First-principles data

We ran r²SCAN on the (111) surface of Co6BSn2 in Fm-3m (8.6 Å film) (remark: doubtful) and found that its DOS near EF (about ±0.2 eV) is 0.641 states/eV per atom, its spin polarisation of the electronic states near the Fermi level is -24.33 % and its maximum site-projected spin moment is 1.622 μ_B. When a neutral Rb vacancy in RbNaMg2P2 in P4mm (24-atom cell) is calculated with AM05 (remark: doubtful: the moment doesn't fit the electron count, so bands are partly filled on this k-mesh), the calculated largest spacing between adjacent energy levels near the Fermi level is 1.358 eV and the calculated energy of the lowest unoccupied state relative to the highest occupied state is 0.000 eV. When MgCd₄STe₄ in P1 is calculated with PET-OMat-S+D3(BJ) (machine-learned potential), the mean atomic volume is 32 Å³/atom. We ran HSE06 on NiCl₂ in P6₃mc and found that its magnetic moment is 0.7 Bohr magnetons per atom. We ran GGA-PBEsol on the (100) surface of SrZn2AlSi in I4mm (10.6 Å film) and found that its electron work function is 3.6 eV. We ran r²SCAN+rVV10 on Co₃FeGe(001) in Cmcm (4.0 Å film) (remark: doubtful) and found that its spin polarisation of the electronic states near the Fermi level is -27.80 %. When substitutional gold on the iron site (Au(Fe)) in L12-ordered PtFe₃ (1 in 24) is calculated with SevenNet-0 (machine-learned potential), the ΔE_sub is 1.6 eV. We ran optB86b-vdW on substitutional titanium on the niobium site (Ti(Nb)) in cubic perovskite NbBaO₃ in Pm3̄m (12.5% Ti) and found that its DOS near EF (about ±0.4 eV) is 0.271 states/eV per atom. We ran PBEsol+DMFT on Mo₂WO₆(001) in P4₂/mnm (12.1 Å film) and found that its largest local d moment surviving at long times in the paramagnet is 0.323 μ_B, its largest instantaneous d-shell moment m_inst is 1.692 μ_B and its quasiparticle mass renormalization is 1.287. We ran optPBE-vdW on Ag substituting for Pd (12-fold site) in YPd5Al in P4/mmm (1 in 20) (remark: doubtful: it includes the strain energy of another functional's geometry) and found that its ΔE_sub is 0.5 eV. When neutral vanadium on the tungsten site (site 2 of 2) in W₃V₂N₅ in P6̄m2 (40-atom cell) is calculated with r²SCAN, the DOS near EF (about ±0.4 eV) is 0.409 states/eV per atom. We ran r²SCAN on a thin (110)-oriented layer of B₄CO₄ (about 12 Å thick (on the ordered crystal's own axes)) and found that its calculated band gap is 4.8 eV.